DFT results

r2SCAN+rVV10 predicts that SiMe3(OMe) adsorbed on bare TiN(100) (associative (non-dissociative) adsorption at 0.86 nm⁻²) has a shortest interfacial O-Ti bond, adsorbate O to substrate Ti of 2.38 Å, a maximum change in Si–O bond length upon adsorption of 0.036 Å, a maximum change in C–O bond length upon adsorption of 0.022 Å and a maximum change in Si–C bond length upon adsorption of 0.012 Å.